First-principles data

When one impact of a neutral 8 eV He atom on adsorbate-free W(100) (incidence along the surface normal, impact parameters of 1.87 Å and 1.94 Å with respect to two first-layer W atoms, surface temperature 0 K, depth counted downward from the top host atom) is calculated with r²SCAN molecular dynamics (remark: one trajectory, not a mean), the ΔE<sub>pot</sub> at 22.8 fs is 6.57 eV, the ΔE<sub>pot</sub> at 27.9 fs is 3.04 eV, the ΔE<sub>pot</sub> at 32.1 fs is 1.46 eV, the ΔE<sub>pot</sub> at 35.8 fs is 0.72 eV, the ΔE<sub>pot</sub> at 42.8 fs is 0.32 eV and the ΔE<sub>pot</sub> at 46.3 fs is 0.31 eV.
We ran r²SCAN molecular dynamics on one impact of a neutral 6.8 eV Xe atom on adsorbate-free Pt(111) (polar angle of incidence 30°, impact parameters of 0.85 Å and 1.93 Å with respect to two first-layer Pt atoms, surface temperature 0 K, depth counted downward from the top host atom) (remark: one trajectory, not a mean) and found that its ΔE<sub>pot</sub> at 1.3 fs is -0.06 eV, its ΔE<sub>pot</sub> at 24 fs is -0.11 eV, its ΔE<sub>pot</sub> at 44.4 fs is -0.12 eV, its ΔE<sub>pot</sub> at 64.9 fs is 0.16 eV, its ΔE<sub>pot</sub> at 86.4 fs is 1.41 eV and its ΔE<sub>pot</sub> at 118.6 fs is 3.88 eV.
When one impact of a neutral 5 eV H atom on bare Si(100), with buckled dimers (p(2×2)) (incident along the normal, on a line that passes 1.79 Å from Si at the top and 0.84 Å from Si 1.4 Å below the top, slab at 0 K, depths below the host's highest atom, negative above it) is calculated with r²SCAN molecular dynamics (remark: the total energy wasn't well conserved; one trajectory, not a mean), the ΔE<sub>pot</sub> at 0.3 fs is -0.13 eV, the ΔE<sub>pot</sub> at 2.3 fs is -0.35 eV, the ΔE<sub>pot</sub> at 4.2 fs is -0.78 eV, the ΔE<sub>pot</sub> at 6.1 fs is -1.40 eV, the ΔE<sub>pot</sub> at 7.9 fs is -1.32 eV and the ΔE<sub>pot</sub> at 9.8 fs is -0.13 eV.
We ran r²SCAN molecular dynamics on one impact of a neutral 50 eV Ar atom on amorphous SiO2 with 1.4 free OH per nm² (incident at 30° from the normal, on a line that passes 1.84 Å from O 1.0 Å below the top and 1.53 Å from O 2.8 Å below the top, slab at 0 K, depths below the host's highest atom, negative above it) (remark: one trajectory, not a mean; a learned potential made the glass) and found that its ΔE<sub>pot</sub> at 26.4 fs is 2.59 eV, its ΔE<sub>pot</sub> at 30.8 fs is 3.22 eV, its ΔE<sub>pot</sub> at 48.3 fs is 4.68 eV, its ΔE<sub>pot</sub> at 69.2 fs is 12.33 eV, its ΔE<sub>pot</sub> at 80.6 fs is 20.24 eV and its ΔE<sub>pot</sub> at 93.1 fs is 17.77 eV.
We ran r²SCAN molecular dynamics on one impact of a neutral 35 eV Ar atom on fluorinated m-HfO<sub>2</sub>(-111) (18.3 F/nm²) (incident along the normal, aimed at a point 0.1 Å from the highest Hf atom, on a line that passes 0.54 Å from F 1.8 Å above the top and 0.10 Å from Hf at the top, slab at 0 K, depths below the host's highest atom, negative above it) (remark: one trajectory, not a mean) and found that its ΔE<sub>pot</sub> at 1 fs is 0.00 eV, its ΔE<sub>pot</sub> at 6 fs is 0.14 eV, its ΔE<sub>pot</sub> at 11 fs is 1.94 eV, its ΔE<sub>pot</sub> at 16.5 fs is 10.17 eV, its ΔE<sub>pot</sub> at 19.1 fs is 12.17 eV and its ΔE<sub>pot</sub> at 24.9 fs is 6.37 eV.
We ran r²SCAN molecular dynamics on one impact of a neutral 15 eV Ar atom on adsorbate-free Cu(111) (incidence along the surface normal, impact parameters of 0.71 Å and 1.90 Å with respect to two first-layer Cu atoms, surface temperature 0 K, depth counted downward from the top host atom) (remark: one trajectory, not a mean) and found that its ΔE<sub>pot</sub> at 1.3 fs is -0.03 eV, its ΔE<sub>pot</sub> at 8.9 fs is -0.02 eV, its ΔE<sub>pot</sub> at 16.6 fs is 0.18 eV, its ΔE<sub>pot</sub> at 24.4 fs is 1.28 eV, its ΔE<sub>pot</sub> at 33.1 fs is 7.49 eV and its ΔE<sub>pot</sub> at 35.2 fs is 8.93 eV.